Crystal & System & Functional & Remark & Result \\
\hline
shorted MIM capacitor with a wurtzite Al0.67Sc0.33N(0001) dielectric and Al(111) electrodes & 8 cation planes thick, ordered alloy with zigzag chains of the rarer cation, fcc Al strained to fit the film, abrupt single-domain model, with 1/3 N removed and 1/3 O added for each outermost cation at its top interface, polarized away from the top interface & r²SCAN+rVV10 & not checked against measurements & out-of-plane polarization change ΔPz from the layered hexagonal phase to the film-center structure at zero field 107.6 μC/cm2; electric displacement D at the film center 108.4 μC/cm2; out-of-plane strain at the film center relative to bulk with the same in-plane lattice parameters 0.2 %; average out-of-plane polar cation–anion displacement in the bulk 0.50 Å \\
shorted MIM capacitor with a wurtzite AlN(0001) dielectric and Cu(001) electrodes & ferroelectric: 8 cation layers, single domain, electrodes: FCC Cu strained to the ferroelectric, interfaces: abrupt & r²SCAN+rVV10 & not checked against measurements; the electrode is strained by up to 6.4% & out-of-plane polarization change ΔPz from the layered hexagonal phase to the film-center structure at zero field 132.8 μC/cm2; electric displacement D at the film center 130.7 μC/cm2; out-of-plane strain at the film center relative to bulk with the same in-plane lattice parameters -0.2 % \\
a shorted capacitor of tetragonal (P4mm) PbTiO3 (001) between Pt(001) electrodes & 21 cation planes thick, ending in PbO, fcc Pt strained to fit the film, abrupt single-domain model & r²SCAN+rVV10 & not checked against measurements & thickness-direction zero-field polarization of the structure midway through the film 89.3 μC/cm2; electric displacement D at the film center 88.8 μC/cm2; out-of-plane strain at the film center relative to bulk with the same in-plane lattice parameters -0.3 %; average out-of-plane polar cation–anion displacement in the bulk 0.41 Å \\
shorted MIM capacitor with a wurtzite AlN(0001) dielectric and W(110) electrodes & 10-cation-layer monodomain film, abrupt interfaces, body-centered cubic tungsten strained to match & r²SCAN+rVV10 & not checked against measurements & out-of-plane polarization change ΔPz from the layered hexagonal phase to the film-center structure at zero field 137.0 μC/cm2; electric displacement D at the film center 138.6 μC/cm2; out-of-plane strain at the film center relative to bulk with the same in-plane lattice parameters 0.1 %; average out-of-plane polar cation–anion displacement in the bulk 0.59 Å \\
MFM capacitor at V = 0 (film: Pca21 Hf0.5Zr0.5O2 (001), both electrodes: W (110)) & 8 cation planes thick, ordered alloy, bcc W strained to fit the film, abrupt single-domain model, polarization counted from cubic fluorite, with 1/2 O removed and 1/2 F added for each outermost cation at its top interface, polarized toward the top interface & r²SCAN+rVV10 & not checked against measurements & zero-field surface-normal polarization of the local structure at mid-thickness (cubic fluorite taken as P = 0) 57.6 μC/cm2; electric displacement D at the film center 58.0 μC/cm2; out-of-plane strain at the film center relative to bulk with the same in-plane lattice parameters -0.3 %; average out-of-plane polar cation–anion displacement in the bulk 0.29 Å \\
a shorted capacitor of polar (Pca21) Hf0.5Zr0.5O2 (001) between Ta(001) electrodes & 8 cation planes thick, ordered alloy, bcc Ta strained to fit the film, abrupt single-domain model, polarization counted from cubic fluorite & r²SCAN+rVV10 & not checked against measurements & zero-field surface-normal polarization of the local structure at mid-thickness (cubic fluorite taken as P = 0) 51.9 μC/cm2; electric displacement D at the film center 51.0 μC/cm2; out-of-plane strain at the film center relative to bulk with the same in-plane lattice parameters 0.1 %; average out-of-plane polar cation–anion displacement in the bulk 0.29 Å \\
a shorted capacitor of wurtzite AlN (0001) between N-ended VN(111) electrodes & 8 cation planes thick, rock-salt VN strained to fit the film, abrupt single-domain model & r²SCAN+rVV10 & not checked against measurements; the electrode is strained by up to 5.6%; an electrode reconstructed & out-of-plane polarization change ΔPz from the layered hexagonal phase to the film-center structure at zero field 136.5 μC/cm2; electric displacement D at the film center 137.8 μC/cm2; out-of-plane strain at the film center relative to bulk with the same in-plane lattice parameters 0.1 % \\
shorted capacitor of wurtzite Al0.67Sc0.33N (0001) on Pt(111) and under Ti-ended TiN(111) & 8 cation planes thick, ordered alloy with zigzag chains of the rarer cation, fcc Pt and rock-salt TiN strained to fit the film, abrupt single-domain model, polarized away from the top interface & r²SCAN+rVV10 & not checked against measurements; the top electrode is strained by up to 5.6% & out-of-plane polarization change ΔPz from the layered hexagonal phase to the film-center structure at zero field 114.1 μC/cm2; electric displacement D at the film center 118.5 μC/cm2; out-of-plane strain at the film center relative to bulk with the same in-plane lattice parameters 1.0 % \\
short-circuited RhAl(110)/wurtzite GaN(0001)/RhAl(110) capacitor & 8-cation-layer film, RhAl electrodes (CsCl structure) strained to the film's lattice, monodomain, sharp interfaces & r²SCAN+rVV10 & not checked against measurements; the electrode is strained by up to 7.4% & out-of-plane polarization change ΔPz from the layered hexagonal phase to the film-center structure at zero field 135.6 μC/cm2; electric displacement D at the film center 137.8 μC/cm2; out-of-plane strain at the film center relative to bulk with the same in-plane lattice parameters 0.0 % \\
MFM capacitor at V = 0 (film: Pca21 Hf0.5Zr0.5O2 (001), both electrodes: Mo (110)) & 8 cation planes thick, ordered alloy, bcc Mo strained to fit the film, abrupt single-domain model, polarization counted from cubic fluorite, with 1/6 O removed for each outermost cation at its top interface, polarized toward the top interface & r²SCAN+rVV10 & not checked against measurements & zero-field surface-normal polarization of the local structure at mid-thickness (cubic fluorite taken as P = 0) 54.4 μC/cm2; electric displacement D at the film center 54.1 μC/cm2; out-of-plane strain at the film center relative to bulk with the same in-plane lattice parameters -0.1 %; average out-of-plane polar cation–anion displacement in the bulk 0.29 Å \\
a shorted capacitor of tetragonal (P4mm) BaTiO3 (001) between Cr(001) electrodes & 16 cation planes thick, ending in TiO2 below and BaO above, bcc Cr strained to fit the film, single domain, polarized away from the top interface & r²SCAN+rVV10 & not checked against measurements; an interface reacted; carriers spilled into the film in r2SCAN+rVV10, so barriers and fields reflect a pinned band edge, not the interface & thickness-direction zero-field polarization of the structure midway through the film 36.8 μC/cm2; electric displacement D at the film center 37.6 μC/cm2 \\
tetragonal KNbO3(001) film (space group P4mm) between two short-circuited SrO-terminated SrVO3(001) electrodes & 17 cation planes with NbO2 outermost, SrVO3 (Pm-3m perovskite) strained to the film's in-plane cell, sharp-interface monodomain model & r²SCAN+rVV10 & not checked against measurements; carriers spilled into the film in r2SCAN+rVV10, so barriers and fields reflect a pinned band edge, not the interface & thickness-direction zero-field polarization of the structure midway through the film 25.9 μC/cm2 \\